Computed values

Ba2Zn2AsSbF2 in P4mm, no. 99, -0.5% uniaxial strain along [100] by DFT (LDA) → strain energy 0.080 meV per atom, uniaxial normal stress (compression negative) -0.327 GPa
CaMg2H6 in P4/mmm, no. 123, +2.4% biaxial strain in the (110) plane by DFT (LDA) → strain energy 4.189 meV per atom, average in-plane stress (tensile positive) 2.569 GPa
ScGaAl2N4 in P3m1, no. 156, -1% uniaxial strain along [0001] by DFT (LDA) → strain energy 0.900 meV per atom, uniaxial normal stress (compression negative) -2.401 GPa
chalcopyrite silver aluminum disulfide, -1.2% biaxial strain in the (001) plane by PBEsol+D3(BJ) → strain energy 1.152 meV per atom, average in-plane stress (tensile positive) -0.769 GPa
low-pressure magnesium boronitride, +3% uniaxial strain along [1-100] by mBEEF → strain energy 4.161 meV per atom, uniaxial normal stress (compression negative) 3.881 GPa
gamma-InSe in R3m, -2.4% uniaxial strain along [11-20], other dimensions held by r²SCAN+D3(BJ) → strain energy 4.034 meV per atom, uniaxial normal stress (compression negative) -1.828 GPa
Sn2PtS4Se2 in C2/m, no. 12, +1% biaxial strain in the (100) plane by rev-vdW-DF2 → strain energy 0.905 meV per atom, average in-plane stress (tensile positive) 0.624 GPa
B2NP in P3m1, no. 156, +3% biaxial strain in the (11-20) plane, other dimensions held by GFN1-xTB (tight binding) → strain energy 27.85 meV per atom, average in-plane stress (tensile positive) 15.57 GPa